Computed values

According to PBEsol on HSE06 geometries, Au incorporated on the Si sublattice in beta-SiC (3C polytype, charge +2, spin 1/2, about C3v symmetry, nucleus: C with 3 Si at 1.88 to 1.91 Å and 1 Au at 2.09 Å, 3.45 Å from the atom with the most spin, mean of 3 alike) has an isotropic ¹³C hyperfine coupling constant of 2.54 MHz, a ¹³C anisotropic hyperfine parameter b (A∥ = a + 2b) of 6.18 MHz and a net spin within the atom's Voronoi cell of 0.061 electrons. At the DD-PBE0 on HSE06 geometries level, a substitutional Ag impurity in diamond (C) (charge +2, spin 1/2, about C3v symmetry, nucleus: C with 4 C at 1.52 to 1.55 Å, 2.25 Å from the atom with the most spin, mean of 3 alike) shows an isotropic ¹³C hyperfine coupling constant of 34.5 MHz, a ¹³C anisotropic hyperfine parameter b (A∥ = a + 2b) of 5.34 MHz and a net spin within the atom's Voronoi cell of 0.041 electrons.